bare bixbyite In2O3(111), etch step Br2(g) → Br (on 1 O) + Br (on 2 In) (Br2 breaking its Br-Br bond), 1.78 nm² cell
functional: r2SCAN+rVV10
TS bond distance of the Br–Br bond cleaved in the reaction: 2.69 Å